ScIn2N3 (Immm) | TM | hole effective mass (harmonic mean over directions): 0.445 m_0
ZrGe3Si2N8 (R-3m) | MS0 | hole effective mass (harmonic mean over directions): 0.918 m_0
Al4Se4BrClI2 (P1) | r²SCAN+D3(BJ) (remark: doubtful) | hole effective mass (harmonic mean over directions): 0.723 m_0
Ca2Ga4SO7 (R3m) | WC | hole effective mass (harmonic mean over directions): 0.812 m_0
InAl4P5 (I-4m2) | GGA-PBEsol | hole effective mass (harmonic mean over directions): 0.328 m_0 | GH: 42.30 GPa | VRH Young's modulus: 108.4 GPa | elastic constant C11: 148.3 GPa | elastic constant C12: 37.18 GPa
Li2YSbTe4 (P2/m) | GGA-PBEsol | hole effective mass (harmonic mean over directions): 0.205 m_0 | GH: 21.26 GPa | VRH Young's modulus: 53.17 GPa | Hill-averaged Poisson ratio: 0.251 | longitudinal sound speed in the polycrystalline material: 3.393 km s⁻¹ | polycrystalline transverse sound velocity: 1.957 km s⁻¹
Tl2TeSeO6F2 (Pm) | TASK | hole effective mass (harmonic mean over directions): 1.468 m_0
barium orthostannate (Fddd) | r²SCAN (remark: doubtful) | hole effective mass (harmonic mean over directions): 2.057 m_0
Ga2AlNAs2 (I-4m2) | r²SCAN | hole effective mass (harmonic mean over directions): 0.152 m_0
ScInPbBr6 (P312) | DFT-LDA | hole effective mass (harmonic mean over directions): 1.483 m_0 | GH: 5.27 GPa | VRH Young's modulus: 14.68 GPa | elastic constant C11: 37.15 GPa | elastic constant C12: 28.63 GPa
Li2AgAuHfS4 (I222) | r²SCAN | hole effective mass (harmonic mean over directions): 0.791 m_0
Cu2HgBr2I2 (P1) | GGA-PBEsol | hole effective mass (harmonic mean over directions): 0.471 m_0 | GH: 8.49 GPa | VRH Young's modulus: 22.22 GPa | Hill-averaged Poisson ratio: 0.309 | longitudinal sound speed in the polycrystalline material: 2.272 km s⁻¹
Cu2MgGeSe4 (I-4) | HLE17 | hole effective mass (harmonic mean over directions): 0.449 m_0
Sr2AlVO6 (Fm-3m) | DFT-LDA | hole effective mass (harmonic mean over directions): 1.030 m_0 | GH: 131.4 GPa | VRH Young's modulus: 322.8 GPa | elastic constant C11: 343.4 GPa | elastic constant C12: 125.4 GPa
KBiIn2I5Cl (P1) | DFT-LDA (remark: doubtful: it relaxed to a cell whose proportions differ from the given one's by over 8%) | hole effective mass (harmonic mean over directions): 1.220 m_0
ZrSi3Ge4 (R3m) | mBEEF | hole effective mass (harmonic mean over directions): 0.269 m_0
NaLiV2S4 (P-3m1) | TASK | hole effective mass (harmonic mean over directions): 1.051 m_0
CsLiCdS2 (I-4m2) | TM | hole effective mass (harmonic mean over directions): 0.781 m_0
Ba3Mg3Sb2AsH3 (R3) | N12 | hole effective mass (harmonic mean over directions): 0.566 m_0
Mg2Be4SeS5 (P1) | optB86b-vdW | hole effective mass (harmonic mean over directions): 0.602 m_0 | MgBe2Se3–MgBe2S3 mixing energy (Cc endmembers as reference): 3.670 meV per atom
CaAg2SeTe (P3m1) | r²SCAN | hole effective mass (harmonic mean over directions): 0.312 m_0
LiMg2NS (P4/mmm) | WC | hole effective mass (harmonic mean over directions): 0.572 m_0
Ba3Br2Cl4 (Amm2) | r²SCAN (remark: doubtful) | hole effective mass (harmonic mean over directions): 1.253 m_0
SrCaLi2P2 (P-3m1) | GGA-PBEsol | hole effective mass (harmonic mean over directions): 0.244 m_0 | GH: 40.52 GPa | VRH Young's modulus: 95.87 GPa | elastic constant C11: 117.1 GPa | elastic constant C12: 23.09 GPa
RbAg2YCl6 (R-3) | GGA-PBEsol (remark: doubtful) | hole effective mass (harmonic mean over directions): 3.173 m_0
BeCdSe2 (Pmn21) | r²SCAN+D3(BJ)-ATM (remark: doubtful) | hole effective mass (harmonic mean over directions): 0.751 m_0
CaCu2SiS2Se2 (Fmm2) | GGA-PBEsol (remark: doubtful: it relaxed to a cell whose proportions differ from the given one's by over 8%) | hole effective mass (harmonic mean over directions): 0.627 m_0 | GH: 22.19 GPa | VRH Young's modulus: 59.74 GPa | Hill-averaged Poisson ratio: 0.346 | longitudinal sound speed in the polycrystalline material: 4.735 km s⁻¹
MgHg2Zn3S6 (P3m1) | GGA-PBEsol | hole effective mass (harmonic mean over directions): 0.392 m_0 | GH: 22.33 GPa | VRH Young's modulus: 60.22 GPa | elastic constant C11: 93.94 GPa | elastic constant C12: 51.35 GPa
LiCaScF6 (P-6) | AK13 (remark: doubtful) | hole effective mass (harmonic mean over directions): 6.437 m_0
AgBi3O6 (P2/m) | GGA-PBEsol | hole effective mass (harmonic mean over directions): 2.541 m_0 | GH: 31.36 GPa | VRH Young's modulus: 84.03 GPa | Hill-averaged Poisson ratio: 0.340 | longitudinal sound speed in the polycrystalline material: 3.755 km s⁻¹
CsRbHgGeSe4 (I-4) | GGA-PBEsol | hole effective mass (harmonic mean over directions): 0.735 m_0 | highest zone-center phonon frequency of the computed cell: 260.4 cm⁻¹
calcium gallate (Fd-3m) | WC | hole effective mass (harmonic mean over directions): 3.534 m_0